Simulation summary

monoclinic hafnium oxide, complex formed by a S substitutional on O and a Zr substitutional on Hf, charge 0, on the O site with 3 Hf at 2.04 to 2.14 Å, atom: S with 4 Hf at 2.37 to 3.18 Å, 1 Zr at 2.55 Å and 8 O at 2.68 to 3.00 Å, part of the defect
functional: PBEsol ΔSCF on r2SCAN geometries
remark: such values missed their lab check, which had only other elements
ΔEB(S 2p) relative to S_O (q = 0): 0.00 eV

single-layer MoS2 with an amorphous Al2O3 overlayer, S atom (bonded to 3 Mo at 2.36 to 2.37 Å; 3.2 Å from the defect's centre; 1.4 Å into the monolayer MoS2 from the other interface) at an S vacancy (charge -2; spin moment 2 μB; 1.6 Å into the monolayer MoS2 from the interface) in a stack
functional: PBEsol ΔSCF on HSE06+D3(BJ) geometries
remark: atoms' shifts narrowly missed their lab check; one small model of the interface; the mean of any spin-split line
ΔEB(S 2p) relative to the same atom in the defect-free system: -1.01 eV

single-layer WS2 with an amorphous HfO2 overlayer, S atom (bonded to 3 W at 2.38 to 2.39 Å; 3.0 Å from the defect's centre; 1.6 Å into the monolayer WS2 from the interface) at an O dangling bond (backed by two Hf) with Cl in place of the O (charge 0; 1.0 Å into the amorphous HfO2 from the interface) in a stack
functional: HSE06 ΔSCF on HSE06+D3(BJ) geometries
remark: atoms' shifts narrowly missed their lab check; one small model of the interface
ΔEB(S 2p) relative to the same atom in the defect-free system: -0.12 eV

molybdenite (molybdenum disulfide) in P63/mmc, no. 194, complex formed by a Ti substitutional on Mo and a S-site vacancy, 2H polytype, at the measured lattice, charge -2, atom: S with 1 Ti at 2.37 Å and 2 Mo at 2.37 Å, 2.4 Å from the defect
functional: PBEsol ΔSCF on r2SCAN geometries
remark: such values missed their lab check, which had only other elements
S 2p core-level shift relative to the perfect crystal: -1.31 eV

zincblende indium phosphide, complex formed by a Be substitutional on In and a S substitutional on P, charge 0, atom: S with 1 Be at 2.36 Å and 3 In at 2.64 Å, part of the defect
functional: r2SCAN ΔSCF
remark: such values missed their lab check, which had only other elements; one k-point can split like atoms by about 0.3 eV
ΔEB(S 2p) relative to S_P (q = +1): -0.30 eV
initial-state component of the S 2p XPS chemical shift, referenced to sulfur substituting for phosphorus in the +1 charge state: -0.32 eV
final-state component of the S 2p CLS (vs. S_P with q = +1): 0.02 eV

BN in F-43m, S on N's site next to a vacancy of B, charge -2, atom: S with 3 B at 1.79 Å, part of the defect
functional: HSE06 ΔSCF on r2SCAN geometries
remark: such values missed their lab check, which had only other elements
ΔEB(S 2p) relative to S_N (q = +1): -3.89 eV

cubic diamond (carbon), complex formed by S on a lattice site and S on a lattice site, charge -2, atom: S with 5 C at 1.79 to 1.94 Å and 1 S at 2.34 Å, part of the defect
functional: PBEsol ΔSCF on r2SCAN geometries
remark: such values missed their lab check, which had only other elements; one k-point can split like atoms by about 0.3 eV
ΔEB(S 2p) relative to S_C (q = +2): -6.66 eV

4H-silicon carbide, complex formed by a Ga substitutional on Si and a S substitutional on C, 4H polytype, charge +1, on the Si site with 4 C at 1.89 to 1.90 Å and the C site with 4 Si at 1.89 Å, atom: S with 3 Si at 2.15 to 2.17 Å and 1 Ga at 2.27 Å, part of the defect
functional: HSE06 ΔSCF on r2SCAN geometries
remark: such values missed their lab check, which had only other elements
ΔEB(S 2p) relative to S_C (q = +2): -0.77 eV